Calculated properties

| crystal | case | theory | Hirshfeld partial charge on palladium [e] | Hirshfeld charge of the hydroxo ligand [e] | Hirshfeld fragment charge, N,N'-dimethylacetamidinato [e] | Hirshfeld spin population on the Pd atom | Hirshfeld spin population of the OH ligand | Hirshfeld spin population on the N,N'-dimethylacetamidinato ligand |
|---|---|---|---|---|---|---|---|---|
| gaseous Pd(OH)(Me-amd)⁻ | doublet, anion of: (N,N'-dimethylacetamidinato)(hydroxo)palladium | ωB97X-D3(BJ) | 0.35 | -0.60 | -0.75 | 0.85 | 0.06 | 0.09 |